Simulation summary

* removal of one chlorine atom from an isolated AlOCl2 molecule to leave AlOCl: r2SCAN-D4//ωB97X-D3(BJ) (remark: not checked against measurements) D_0 3.37 eV
* Si at the Σ13 (431)[-111] symmetric tilt grain boundary in bcc Mo, 1 solute atom per 1.01 nm²: DFT (r2SCAN) (remark: not checked against measurements) E(solute at its most stable site on either fracture surface) − E(solute on a substitutional site in bulk Mo) -1.54 eV
* Al(C2H5)3 adsorbed on Al/Ni-terminated NiAl(110) precovered with 3.0 (Cp) per nm², 1.64 nm² cell: optB88-vdW//rev-vdW-DF2 (remark: the same calculation in rev-vdW-DF2 missed its lab check on clean surfaces) adsorbate binding energy (negative = attractive) -1.12 eV
* bimolecular surface reaction of RuCl4 and AlH3 adsorbates to AlH3Cl and RuCl3 adsorbates on the (0001) face of ruthenium: harmonic transition-state theory on RPBE//rev-vdW-DF2 (remark: the saddle is only one stage's, and another may be higher; DFT didn't follow the whole path) log10(kf/s⁻¹) at 200 °C, per site at unit coverages 6.9, log10(kf/s⁻¹) at 300 °C, per site at unit coverages 7.9, log10(kf/s⁻¹) at 400 °C, per site at unit coverages 8.6, 300 °C reverse rate constant per site at unit coverages, log10(k/s⁻¹) -0.4
* substrate-free HfO2 film 8 cation layers thick, cut parallel to the (-111) plane of the monoclinic P21/c crystal, lattice relaxed parallel to the surface, original as-cut areas, both faces bare: r2SCAN+rVV10 (remark: not checked against measurements; the k-mesh can miss a band edge) electron affinity (EA) based on the bulk conduction band edge, averaged over the top and bottom surfaces 2.73 eV
* argutite (GeO2), H(i) center, lowest-energy state along the hop path: DFT (r2SCAN) (remark: not checked against measurements) relaxation volume at charge +1, Fermi level at the top of the valence band 3.1 Å^3, relaxation volume (charge state +1, electron reservoir at the CBM) 11.3 Å^3
* 4H-SiC:Te (P63mc, [Te] = 1.3×10²¹ cm⁻³, 2.78% of C sites), periodic array of neutral dopants, site beside 4 Si (hexagonal), at the undoped r2SCAN lattice, site symmetry m, no spin-orbit coupling: TASK on r2SCAN geometries (remark: not checked against measurements; another form is close in energy, and other methods may prefer it; the valence band edge is ill-defined) shift of the lowest VBM sublevel (doped − undoped) -0.402 eV, spectral weight of the lowest VBM-derived level 14 %, energy of the second-lowest VBM-derived level in the doped crystal relative to the undoped VBM -0.315 eV, spectral weight in the next-to-lowest level arising from valence band edge splitting 27 %, shift on doping of the third-lowest level into which the valence band edge splits 0.210 eV, spectral weight of the third-lowest level into which the valence band edge splits 34 %
* gas-phase reaction CoCl2(NH3) → CoCl2 + NH3: a collision-limit estimate on r2SCAN-D4//PBE0-D3(BJ) (remark: not checked against measurements) upper-limit estimate of log10(k∞ / s⁻¹) at T = 200 °C 4.3, upper-limit estimate of log10(k∞ / s⁻¹) at T = 300 °C 6.3, upper-limit estimate of log10(k∞ / s⁻¹) at T = 400 °C 7.7
* amorphous In-Ga-Zn oxide (In:Ga:Zn = 4:1:1), O atom (bonded to 2 In and 1 Ga; 3.62 Å from the defect) at interstitial H (charge -1; as H on metal; nearest metals Zn at 1.8 Å, In at 1.8 Å, In at 2.8 Å, Ga at 2.9 Å and In at 3.0 Å): DFT (r2SCAN) (remark: such values missed their lab check; a learned potential made the glass; usually not the lowest form at this charge) ¹⁷O quadrupolar coupling constant C_Q 5.07 MHz, quadrupolar asymmetry 0.58
* dissociative electron capture by gaseous AsHBr to give AsBr + H⁻: B2GP-PLYP-D3(BJ)//ωB97X-D3(BJ) (remark: not checked against measurements) thermochemical reaction threshold ΔE(0 K) 2.15 eV
* isolated neutral Ni–W atom pair, zero of energy at infinitely separated atoms, lowest electronic state obtained: scalar-relativistic Hartree-Fock (remark: not checked against measurements) interatomic potential energy U(r) at r = 0.8 Å 401.2 eV, interatomic potential energy U(r) at r = 0.9 Å 233.4 eV
* β-Si3N4 in P63/m, Re on Si's site, net spin 1 μB at charge +2 and 2 μB at charge +1: DFT (r2SCAN) (remark: such energies were too low in their lab check) Eem for electron capture at q = +2 (vertical, if radiative) 3.92 eV, Franck-Condon photoionization energy for hole release from charge +2 1.07 eV
* otherwise H-terminated Si(001)-(2×1), reaction Si2H6(g) → SiH3* + SiH3* (dissociative adsorption) at neighbouring atoms of two dimers in one row (bare Ge and bare Ge), 2.36 nm² supercell: transition-state theory on HSE06-D3(BJ)//r2SCAN+rVV10 (remark: r2SCAN+rVV10 missed its lab check on barriers) log10 r (r in s⁻¹ per free site), from the gas phase at 1 Torr and 400 °C 2.8, log10 r (r in s⁻¹ per free site), from the gas phase at 1 Torr and 600 °C 2.6, log10 r (r in s⁻¹ per free site), from the gas phase at 1 Torr and 800 °C 2.5, log10 r (r in s⁻¹ per free site), from the gas phase at 1 Torr and 1000 °C 2.4, log10[k(400 °C)/s⁻¹], starting from the adsorbed state 8.6, log10[k(600 °C)/s⁻¹], starting from the adsorbed state 9.2
* Si36N22C28H54 model of a-SiCN:H at 39 at% H, reaction Si-C + HCl → Si-Cl + H-C of one molecule with one Si-C bond, at one 1.89 Å bond picked for a low transition state and for a low product, with the attacked Si bonded to 1 H, 1 N and 2 C, and the leaving C to 1 H and 3 Si at angles of 90°, 110° and 146° to the bond: PBE0-D3(BJ) on r2SCAN+rVV10 geometries (remark: not checked against measurements; the glass is a bond-switching model) encounter complex energy relative to the infinitely separated molecule and glass -0.45 eV
* a-In2O3, O atom (bonded to 4 In; 3.61 Å from the defect) at an O vacancy (charge +2; the missing O was bonded to 3 In; nearest metals In at 2.1 Å, In at 2.1 Å, In at 2.3 Å, In at 3.5 Å and In at 3.6 Å): DFT (r2SCAN) (remark: not checked against measurements; a learned potential made the glass; includes a lasting rearrangement of the glass; without the cell's charged background, about 0.2 eV higher per unit of positive charge; with the core hole its sign may differ) O 1s binding energy shift in the initial-state approximation, relative to the O mean in the pristine film 0.14 eV, defect-induced initial-state shift in the O 1s binding energy of the same atom -0.23 eV
* Mg in place of one Si atom 3.0 Å below the Si-terminated NiSi2(111) surface: BEEF-vdW on rescaled rev-vdW-DF2 geometries (remark: the same calculation in rev-vdW-DF2 missed its lab check on pure metals) substitutional energy of Mg at the Si site (μ_Mg and μ_Si from the pure solids) -0.41 eV, seg. energy (ref. like site at depth 4.6 Å, negative favors this site) -0.09 eV